formula & system & functional & result \\
\hline
gaseous InCl3(PMe3) & - & PBE0-D3(BJ) & dipole moment 8.65 D; HOMO energy -8.02 eV; theoretical HOMO-LUMO gap 6.74 eV; zero-point energy 308.7 kJ/mol; standard entropy at 298 K 504 J/(mol K); harmonic wavenumber of the strongest infrared band 356 cm-1 \\
single gas-phase pair of neutral P and Mn atoms & lowest state found, positive when the dipole vector (− to +) points toward Mn & scalar-relativistic r2SCAN & dipole moment (0.5 Å apart) 4.09 D; dipole moment (0.6 Å apart) 2.55 D; dipole moment (0.7 Å apart) 1.72 D; dipole moment (0.8 Å apart) 1.98 D; dipole moment (0.9 Å apart) 2.83 D; dipole moment (1 Å apart) 2.26 D \\
gaseous MoBr(CO)3 & name: bromotricarbonylmolybdenum & ωB97M-V without VV10//ωB97X-D3(BJ) & dipole moment 1.81 D \\
single gas-phase pair of neutral K and Pd atoms & lowest state found, positive when the dipole vector (− to +) points toward Pd & scalar-relativistic r2SCAN & dipole moment (0.6 Å apart) -2.30 D; dipole moment (0.7 Å apart) -1.31 D; dipole moment (0.8 Å apart) -0.51 D; dipole moment (0.9 Å apart) -0.51 D; dipole moment (1 Å apart) -0.88 D; dipole moment (1.1 Å apart) -1.54 D \\
gaseous [Zr(NHMe)4]2 & - & PBE0-D3(BJ) & dipole moment 2.00 D; HOMO energy -5.86 eV; theoretical HOMO-LUMO gap 5.33 eV; zero-point energy 1130.9 kJ/mol; standard entropy at 298 K 814 J/(mol K); harmonic wavenumber of the strongest infrared band 3007 cm-1 \\
gaseous Sn(CH2Ph)Cl3 & - & PBE0-D3(BJ) & dipole moment 3.64 D; HOMO energy -7.29 eV; theoretical HOMO-LUMO gap 5.11 eV; zero-point energy 321.2 kJ/mol; standard entropy at 298 K 481 J/(mol K); harmonic wavenumber of the strongest infrared band 381 cm-1 \\
gaseous BCl3(CO) & - & PBE0-D3(BJ) & dipole moment 2.79 D; HOMO energy -8.70 eV; theoretical HOMO-LUMO gap 5.95 eV; zero-point energy 41.4 kJ/mol; standard entropy at 298 K 345 J/(mol K); harmonic wavenumber of the strongest infrared band 795 cm-1 \\
gaseous CH3CHCHN(CH3)CH3 & - & PBE0-D3(BJ) & dipole moment 1.08 D; HOMO energy -5.46 eV; theoretical HOMO-LUMO gap 5.29 eV; zero-point energy 403.8 kJ/mol; standard entropy at 298 K 357 J/(mol K) \\
an isolated pair of neutral Ag and Ta atoms & lowest electronic state found, positive if the Ta end is positive & scalar-relativistic r2SCAN & dipole moment (0.9 Å apart) 3.47 D; dipole moment (1 Å apart) 3.54 D; dipole moment (1.1 Å apart) 3.60 D; dipole moment (1.2 Å apart) 1.71 D; dipole moment (1.3 Å apart) 2.07 D; dipole moment (1.4 Å apart) 2.34 D \\
gaseous BHI2 & - & PBE0-D3(BJ) & dipole moment 0.14 D; HOMO energy -7.65 eV; theoretical HOMO-LUMO gap 5.27 eV; zero-point energy 34.0 kJ/mol; standard entropy at 298 K 307 J/(mol K); harmonic wavenumber of the strongest infrared band 979 cm-1 \\
gaseous ZrCl3(NCO) & name: trichloro(isocyanato)zirconium & ωB97M-V without VV10//ωB97X-D3(BJ) & dipole moment 0.26 D \\
gaseous MgMe(OH) & name: hydroxo(methyl)magnesium & ωB97M-V without VV10//ωB97X-D3(BJ) & dipole moment 0.10 D \\
gaseous Sb(SiH3)3 & - & PBE0-D3(BJ) & dipole moment 0.07 D; HOMO energy -7.13 eV; theoretical HOMO-LUMO gap 6.39 eV; zero-point energy 195.0 kJ/mol; standard entropy at 298 K 411 J/(mol K); harmonic wavenumber of the strongest infrared band 844 cm-1 \\
gaseous P(O)H & name: hydridooxophosphorus & ωB97M-V without VV10//ωB97X-D3(BJ) & dipole moment 2.41 D \\
gaseous As(SH) & name: (sulfanyl)arsenic & ωB97M-V without VV10//ωB97X-D3(BJ) & dipole moment 0.87 D \\
gaseous RhF6 & from the crystal with space group Pnma, 4 formula units per primitive cell, hypothetical packing copied from the Ir analogue & rev-vdW-DF2 & dipole moment 0.00 D; lowest harmonic wavenumber 191 cm-1; mean Rh-F bond length 1.851 Å \\
gaseous TeF2 & - & PBE0-D3(BJ) & dipole moment 2.65 D; HOMO energy -6.72 eV; theoretical HOMO-LUMO gap 3.94 eV; zero-point energy 9.0 kJ/mol; standard entropy at 298 K 281 J/(mol K); harmonic wavenumber of the strongest infrared band 638 cm-1 \\
gaseous Rh(C8H8)(C5H5) (C8H8 has SMILES C1=CC=CC=CC=C1) & from the crystal with space group P21/c, 4 formula units per primitive cell, hypothetical packing copied from the Co analogue & rev-vdW-DF2 & dipole moment 0.76 D; mean Rh-C bond length 2.198 Å \\
gaseous LaMe3 & - & PBE0-D3(BJ) & dipole moment 4.67 D; HOMO energy -6.10 eV; theoretical HOMO-LUMO gap 4.56 eV; zero-point energy 256.8 kJ/mol; standard entropy at 298 K 407 J/(mol K); harmonic wavenumber of the strongest infrared band 425 cm-1 \\
an isolated pair of neutral Fe and Kr atoms & lowest electronic state found, positive if the Kr end is positive & scalar-relativistic r2SCAN & dipole moment (0.25 Å apart) 0.64 D; dipole moment (0.3 Å apart) 0.86 D; dipole moment (0.35 Å apart) 1.77 D; dipole moment (0.4 Å apart) 2.32 D; dipole moment (0.45 Å apart) 3.65 D; dipole moment (0.5 Å apart) 4.48 D \\
gaseous NbBr4 & - & PBE0-D3(BJ) & dipole moment 0.00 D; HOMO energy -6.22 eV; theoretical HOMO-LUMO gap 2.40 eV; zero-point energy 9.0 kJ/mol; standard entropy at 298 K 413 J/(mol K); harmonic wavenumber of the strongest infrared band 330 cm-1 \\
gaseous SiCl2(PMe3) & name: dichloro(trimethylphosphine)silicon & ωB97M-V without VV10//ωB97X-D3(BJ) & dipole moment 6.57 D \\
single gas-phase pair of neutral Cr and Sn atoms & lowest state found, positive when the dipole vector (− to +) points toward Sn & scalar-relativistic r2SCAN & dipole moment (0.3 Å apart) 1.84 D; dipole moment (0.35 Å apart) 2.12 D; dipole moment (0.4 Å apart) 1.48 D; dipole moment (0.45 Å apart) 0.15 D; dipole moment (0.5 Å apart) -3.73 D; dipole moment (0.6 Å apart) -2.73 D \\
gaseous Hf(OSi(CH3)(OSiH3)2)(CH3)Cp2 & - & ωB97X-D3(BJ) & dipole moment 2.76 D \\
gaseous Ti(OiPr)4 & - & PBE0-D3(BJ) & dipole moment 1.73 D; HOMO energy -7.33 eV; theoretical HOMO-LUMO gap 6.83 eV; zero-point energy 1031.8 kJ/mol; standard entropy at 298 K 687 J/(mol K); harmonic wavenumber of the strongest infrared band 1175 cm-1 \\
an isolated pair of neutral Cl and Y atoms & lowest electronic state found, positive if the Y end is positive & scalar-relativistic r2SCAN & dipole moment (1.8 Å apart) 0.73 D; dipole moment (2 Å apart) 1.02 D; dipole moment (2.2 Å apart) 1.63 D \\
gaseous Ti(CH3N(CH3)NH)I3 & - & ωB97X-D3(BJ) & dipole moment 6.57 D \\
gaseous Mo((CH3)3CNH)((CH3)3CN)(N(CH3)2)2(OH) & - & ωB97X-D3(BJ) & dipole moment 3.09 D \\
gaseous ZrCpH & name: (cyclopentadienyl)hydridozirconium & ωB97M-V without VV10//ωB97X-D3(BJ) & dipole moment 2.71 D \\
gaseous Cd(OtBu)2 & - & PBE0-D3(BJ) & dipole moment 1.50 D; HOMO energy -7.11 eV; theoretical HOMO-LUMO gap 6.03 eV; zero-point energy 655.2 kJ/mol; standard entropy at 298 K 518 J/(mol K); harmonic wavenumber of the strongest infrared band 1217 cm-1 \\
gaseous SnCl2(thf) & thf: tetrahydrofuran & PBE0-D3(BJ) & dipole moment 5.50 D; HOMO energy -7.17 eV; theoretical HOMO-LUMO gap 5.88 eV; zero-point energy 318.1 kJ/mol; standard entropy at 298 K 439 J/(mol K); harmonic wavenumber of the strongest infrared band 307 cm-1 \\
gaseous [GaH2I]2 & - & PBE0-D3(BJ) & dipole moment 0.16 D; HOMO energy -7.72 eV; theoretical HOMO-LUMO gap 6.19 eV; zero-point energy 79.5 kJ/mol; standard entropy at 298 K 406 J/(mol K); harmonic wavenumber of the strongest infrared band 687 cm-1 \\